First-principles data

r²SCAN predicts that rhombohedral Sb3AsSe6 [R3] has a rigidity modulus of 5 GPa and an elastic modulus of 13 GPa.